Computed values

Pd2Ni4ZnCd5 (I4/mmm) (at 6 GPa) was studied in optB88-vdW, where its calculated band gap equals 0.0 eV.